Calculated properties

crystal  space group  system  functional  result
Fe3CuSb12  R-3, rhombohedral  -  r2SCAN meta-GGA  net magnetic moment 0.00 μB per atom
Rb2SrP2O6  C2/m, monoclinic  -  HSE06 hybrid DFT  calculated least direct gap 6.79 eV; calculated band gap with spin-orbit coupling 6.19 eV
C16H12F2N2O2  P-1  -  r2SCAN+rVV10  calculated band gap 2.57 eV
SnAs2O7  P21/c, monoclinic  119Sn nuclear gamma resonance (NGR) spectrum  r2SCAN meta-GGA  isomer shift against CaSnO3 or SnO2 (Sn) -0.14 mm/s; quadrupole splitting (Sn) -0.17 mm/s; field gradient Vzz (Sn) 2.05 ×10²¹ V/m²; field gradient's asymmetry (Sn) 0.31
HfNbRu2  P4/mmm, tetragonal  -  r2SCAN meta-GGA  site moments (Ru) 0.16 μB
CmO2  Fm-3m, cubic  -  r2SCAN meta-GGA  formation energy -3.03 eV per atom
LaY3Al4O12  R32, rhombohedral  -  r2SCAN meta-GGA  field gradient Vzz (La) 10.3 ×10²¹ V/m²; field gradient's asymmetry (La) 0.00; quadrupole coupling size (La) 51.5 MHz; highest NQR line (La) 11.0 MHz
Cs4Au2HBr  P2/m, monoclinic  -  r2SCAN+rVV10  distance to the next valence band 0.80 eV
Ni3Te2  C2/m, monoclinic  -  r2SCAN+rVV10  absorption of a small sphere in water (400 to 700 nm) 23 μm²/μm³; absorption of a small sphere in water (700 to 1350 nm) 10 μm²/μm³
C15H15N3O3S  P-1  -  r2SCAN+rVV10  mean Bader basin volume (C) 10.4 Å³; mean Bader basin volume (H) 5.6 Å³; mean Bader basin volume (O) 16.8 Å³; mean Bader basin volume (N) 15.9 Å³; mean Bader basin volume (S) 7.2 Å³
AgBiSn2Te4  P2/m  -  r2SCAN+rVV10  calculated band gap 0.00 eV
La6As3TeSe2  C2/m, monoclinic  -  r2SCAN+rVV10  colour CIELAB (L*) 57; colour CIELAB (a*) -9; colour CIELAB (b*) -4; colour CIELAB (C*) 10
NaCdGe  Imm2, orthorhombic  -  r2SCAN meta-GGA  states at the Fermi level per eV per atom of its element (Cd 4d) 0.008; states at the Fermi level per eV per atom of its element (Ge 4s) 0.022; states at the Fermi level per eV per atom of its element (Ge 4p) 0.30
pyrochlore Ce2Zr2O7  -  -  r2SCAN+U  distance to the next valence band of its spin 0.00 eV; distance to the valence top of the other spin 2.61 eV
CsAc(CO3)2  C2/c, monoclinic  -  r2SCAN meta-GGA  electrons per atom (filled shells, Cs 5p) 5.9; band centre from the valence band top (filled shells, Cs 5p) -6.21 eV; electrons per atom (filled shells, Ac 6d) 1.0; band centre from the valence band top (filled shells, Ac 6d) -3.90 eV; electrons per atom (filled shells, Ac 5f) 0.4; band centre from the valence band top (filled shells, Ac 5f) -3.11 eV
LaO2  P-1, triclinic  -  r2SCAN meta-GGA  elastic constant (C11) 156 GPa; elastic constant (C12) 73.8 GPa; elastic constant (C13) 69.6 GPa; elastic constant (C22) 180 GPa; elastic constant (C23) 84.9 GPa; elastic constant (C33) 170 GPa